Calculations on Li2GeO3 (Cmc21) (temperature: 1000) with Boltzmann equation in r²SCAN yield a mean relative spectral width of the phonon modes at 1000 K from Boltzmann transport theory at the r²SCAN level of 7.77 %.